When Cl substituting for Si at the coincidence interface of C54 TiSi2(001) with two sheets of graphene (substituting for Si 0.9 Å from the interface plane, one solute atom per 0.59 nm², matched at 1:4 surface cells, rotated by 0.1°, graphene strained by -2.8% and -3.4%, with a the shortest axis and c the longest) is calculated with r²SCAN+rVV10 (remark: not checked against measurements; an idealized interface, with no sites tried inside the graphene; the solute relaxes over 1 Å off that site), the segregation energy E$_{seg}$ (zero: solute substituting in bulk TiSi$_2$, negative: bound) is -2.17 eV. When TiSi$_2$ (Strukturbericht C54), (131) twin boundary, S on Si site (one solute per 0.73 nm² of boundary, lattice parameters ordered a < b < c) is calculated with RPBE (remark: not checked against measurements), the E$_{seg}$ at the most stable segregation site, relative to a substitutional site in bulk TiSi$_2$ (negative if bound) is -0.27 eV. When Si substituting for Ti at the metastable form of the coincidence interface of C54 TiSi2(001) with N-terminated wurtzite AlN(000-1) (1 antisite per 0.79 nm², 4:9 surface-cell coincidence, twist 0.1°, AlN strain 2.5% and 1.9%, axes set so that a < b < c) is calculated with r²SCAN (remark: not checked against measurements; an idealized interface, with no sites tried inside the AlN; the clean interface may be only metastable; the antisite atom relaxes over 1 Å off that site), the E$_{seg}$ at the most stable segregation site, relative to a substitutional site in bulk TiSi$_2$ (negative if bound) is -3.41 eV. We ran r²SCAN on Si substituting for Ti at the coincidence interface of C54 TiSi2(001) with Ti-terminated TiN(111) (substituting on the most open Ti site, one antisite atom per 1.38 nm², matched at 7:19 surface cells, rotated by 4.2°, TiN strained by -3.1% and -3.6%, with a the shortest axis and c the longest) (remark: not checked against measurements; an idealized interface, with no sites tried inside the TiN; the host has moments that may be an artifact; the interface was relaxed in a higher electronic state) and found that its segregation energy E$_{seg}$ (zero: solute substituting in bulk TiSi$_2$, negative: bound) is -3.30 eV. We ran r²SCAN on P substituting for Si at the coincidence interface of C54 TiSi2(001) with Si-terminated 3C-SiC(111) (substituting on the most compressed Si site, one solute atom per 0.59 nm², matched at 3:7 surface cells, rotated by 10.7°, SiC strained by 1.6% and 1%, with a the shortest axis and c the longest) (remark: not checked against measurements; an idealized interface, with no sites tried inside the SiC) and found that its segregation energy E$_{seg}$ (zero: solute substituting in bulk TiSi$_2$, negative: bound) is 0.06 eV. We ran r²SCAN on B substituting for Si at the coincidence interface of C54 TiSi2(001) with Ta-terminated WC-type TaN(0001) (substituting on the most open Si site, one solute atom per 1.38 nm², matched at 7:19 surface cells, rotated by 4.2°, TaN strained by -1.2% and -1.8%, with a the shortest axis and c the longest) (remark: not checked against measurements; an idealized interface, with no sites tried inside the TaN; the host has moments that may be an artifact; the solute relaxes over 1 Å off that site) and found that its segregation energy E$_{seg}$ (zero: solute substituting in bulk TiSi$_2$, negative: bound) is -0.42 eV. When Ti substituting for Si at the coincidence interface of C54 TiSi2(001) with Ru(0001) (one antisite atom per 0.79 nm², matched at 1:3 surface cells, rotated by 29.9°, Ru strained by 2% and 1.4%, with a the shortest axis and c the longest) is calculated with RPBE (remark: not checked against measurements; an idealized interface, with no sites tried inside the Ru), the E$_{seg}$ at the most stable segregation site, relative to a substitutional site in bulk TiSi$_2$ (negative if bound) is -0.70 eV. We ran RPBE on the Sb_Si substitutional defect at the coherent heterointerface of C54 TiSi$_2$(001) and α-quartz SiO$_2$(0001) (O-terminated) (one solute atom in 0.59 nm², cells matched 1:1 at the surfaces, in-plane twist 0.1°, SiO$_2$ strains -2.9% and -3.4%, abc setting ordered shortest to longest) (remark: not checked against measurements; an idealized interface, with no sites tried inside the SiO2) and found that its E$_{seg}$ at the most stable segregation site, relative to a substitutional site in bulk TiSi$_2$ (negative if bound) is -0.97 eV.